Calculated properties

| Compound | Symmetry | System | Method | Density of states within about 0.4 eV of the Fermi energy [states/eV per atom] |
|---|---|---|---|---|
| CaYNi2As2 | P6_3/mmc, No. 194 | neutral calcium-on-arsenic antisite, 36-atom supercell | DFT-r2SCAN | 0.466 |